First-principles data

[rev-vdW-DF2] decomposition of adsorbed CF3C(O)CO to adsorbed CF3CO and adsorbed CO on the Ir(100) surface: dTS(C–C) of the breaking bond = 1.83 Å, rigid-slab imaginary frequency at the first-order saddle point, given as a positive number = 459 1/cm, net Bader charge on the adsorbate in the activated complex = -0.63 e, ΔZPE‡ (forward) = -0.05 eV
[ωB97M-V/SMD//B3LYP-D4] second intermediate in the aqueous cleavage of the Si-O bond of Si(OH)F2-OSiH3 (a cluster model of SiO2) by water, 6 further explicit waters, in pure water, associative path; at this point: adduct: Wiberg index of the scissile Si–O bond to the leaving group = 0.69, IAO partial charge of the central Si = 1.95 e, IAO partial charge of the leaving oxygen atom = -1.02 e
[DD-PBE0 on HSE06 geometries] cubic diamond (C), Rh on a lattice site, charge 0, spin 1/2, about C3v symmetry, nucleus: Rh with 12 C at 1.83 to 2.57 Å, part of the defect, 1.83 Å from the atom with the most spin: net unpaired spin inside the atomic Voronoi polyhedron = 0.284 electrons
[r2SCAN+rVV10 on rev-vdW-DF2 geometries] bare Pd(111), ordered monolayer of the amine C6H7N (R-NH2 → RNH2*, R = phenyl) (remark: not checked against measurements; r2SCAN+rVV10's magnetism here may be an artefact; a small difference, which magnifies errors; at one density or more, not every molecule is bonded to the surface; at one density or more, without spin, though the layer may be magnetic): incremental reaction energy per added molecule (4.36 → 5.09 nm⁻², negative if exothermic) = -0.5 eV
[rev-vdW-DF2] SiHCl3 on the Si-terminated PtSi(011) surface (axes b < a < c) with a precoverage of 15.8 Si per nm², lateral cell area: 1.58 nm² (remark: this method missed its lab check on clean surfaces; the search may have missed a lower arrangement of the layer): adsorption energy (negative values indicate binding) = -0.44 eV, ΔΔE_ads vs. clean surface (positive = weaker binding) = -0.06 eV
[r2SCAN ΔSCF on HSE06 geometries] a-SiO2 on a-InGaZnO4, Zn atom (bonded to 3 O at 1.86 to 2.25 Å, 1 Zn at 2.59 Å and 1 Ga at 2.79 Å; 1.7 Å from the defect's centre; 0.8 Å into the amorphous InGaZnO4 from the interface) at an O vacancy (charge 0; 2.2 Å into the amorphous InGaZnO4 from the interface) in a stack (remark: atoms' shifts narrowly missed their lab check; one small model of the interface): ΔEB(Zn 2p) relative to the same atom in the defect-free system = 0.38 eV
[optB88-vdW//rev-vdW-DF2] AlH2(Me-amd) adsorbed on Cu(111), Me-amd: N,N'-dimethylacetamidinate (remark: the same calculation in rev-vdW-DF2 missed its lab check on binding energies; some starts fell apart, so it may be short-lived): harmonic free energy of adsorption at 10 Pa and 200 °C = 0.33 eV, harmonic free energy of adsorption at 10 Pa and 300 °C = 0.64 eV, harmonic free energy of adsorption at 10 Pa and 400 °C = 0.95 eV
[rev-vdW-DF2] Cu(P(CH3)3)* ⟶ Cu* + P(CH3)3* over the mixed Al/Cu termination of θ-phase CuAl2(101) (remark: this method missed its lab check): transition-state energy relative to the adsorbed reactant = 0.69 eV
[binary-encounter-Bethe (BEB) theory on Hartree-Fock orbitals with an ωB97M-V threshold] gaseous SbH2(NEt2), name: (diethylamido)dihydridoantimony (remark: not checked against measurements): Maxwellian EII rate coefficient at kT_e = 2 eV = 7.5e-16 m³/s, Maxwellian EII rate coefficient at kT_e = 3 eV = 4.8e-15 m³/s, Maxwellian EII rate coefficient at kT_e = 5 eV = 2.8e-14 m³/s, Maxwellian EII rate coefficient at kT_e = 10 eV = 1.3e-13 m³/s
[HSE06 on r2SCAN+rVV10 geometries] Hf0.5Zr0.5O2 (polar orthorhombic Pca2₁) doped with Sr on 3.12% of the cation sublattice and charge-balanced by vacancies on 1.56% of O sites, (001)-oriented film at +3% epitaxial strain, biaxial, one Zr16Hf15SrO63 special quasirandom structure, uniform switching in which polar layers become spacers and vice versa: computed Eg (at the transition state) = 5.1 eV
[PBE0-D3(BJ)/SMD//B3LYP-D4] aqueous oxidation of the Si-Si bond of SiH(NH2)2-SiH3 (a cluster model of silicon-rich nitride) by peracetic acid, explicit solvation by 3 extra waters, 1 molar etchant, oxidation in more than one elementary step (remark: this method missed its lab check; the change with temperature is unreliable): log10 k (Eyring, per bond, k in s⁻¹, 80 °C, 1 M etchant) = 6.5
[r2SCAN+rVV10] dimerized Si0.5Ge0.5(100)-(2×1) with all dimer atoms singly capped by chlorine, etch step (*Ge)2SiCl2 + H(g) → (*Ge)SiHCl2 + *Ge• (H• breaking the Si-Ge back bond, from the Si side; once the site has reacted with 1 Cl2), site with one Si initially coordinated to two Cl (2.03, 2.09 Å) and two Ge (2.37, 2.43 Å), cleavage of its 2.43 Å bond, 1.22 nm² surface cell (remark: includes the strain of a crowded layer; one random arrangement of the alloy; the saddle may be that of another motion): barrier ZPE correction (referenced to the adsorbed initial state) = 0.01 eV, ΔE_ZPE of the transition state vs. separated reactants = 0.04 eV
[r2SCAN-D4/SMD//B3LYP-D4] Si(OH)3-GeH3 + ClO⁻ reaction in aqueous solution (Si–Ge bond oxidation, SiGe cluster model), 3 additional explicit water molecules, 1 M etchant, single-step oxidation (remark: this method missed its lab check; the change with temperature is unreliable; only the oxidant's O transfer was searched, and its Cl transfer may be much faster; ωB97M-V's barriers for Ge and SiGe are far above those from measured etch rates): log10 k (Eyring, per bond, k in s⁻¹, 80 °C, 1 M etchant) = 6.2
[r²SCAN] α-Al2O3 in R-3c, C on Al's site next to C on Al's site, charge -2, Ci symmetry, atom: the other of the defect's two C, with 1 C and 2 O as neighbours: largest principal self-force constant with all other atoms frozen = 99.7 eV/Å², on-site IFC (intermediate axis, other atoms fixed) = 56.8 eV/Å², on-site IFC (softest axis, other atoms fixed) = 12.0 eV/Å²
[r2SCAN on HSE06 geometries] wurtzite AlN in P63mc, Ca on Al's site next to Zn on Al's site, charge -1, spin 1/2, about Cs symmetry, nucleus: N with 4 Al at 1.86 to 1.91 Å, 2.79 Å from the atom with the most spin, mean of 2 alike (remark: in a test radical the isotropic part was over 25% off the all-electron value): isotropic hyperfine parameter A_iso of ¹⁴N = 3.75 MHz, ¹⁴N dipolar HFCC A_dip (A∥ = A_iso + 2A_dip) = 2.44 MHz
[r2SCAN ΔSCF on r2SCAN+rVV10 geometries] amine-functionalized monoclinic HfO2(001) bearing 3.8 bridging NH2 and 3.8 bridging OH groups per square nanometer, N atom (in C8H25HfN4; bonded to H, 2 C and Hf; donating an H bond to O) of reacted Hf(NMe2)4 (turned into C8H25HfN4 (with H from the slab, on N and O)), adsorption density 0.95 nm⁻² (remark: its lab check passed, but had no case like this; the surface is metastable, as it has a lower form; other products may be lower): N 1s core-level binding energy (CLBE, from the surface's pre-adsorption vacuum level, aligned to one measured peak) = 403.96 eV